{"formula": "AlBiF6", "sg": "R-3", "case": "(11-20) face, F-terminated, with 2 F beneath", "xc": "r2SCAN", "energy of filled surface states above the top of the valence band [eV]": 0.22, "onset of empty surface states below the bulk CB edge [eV]": 0.35, "half the trace of the surface stress tensor (tensile positive) [N/m]": 0.0}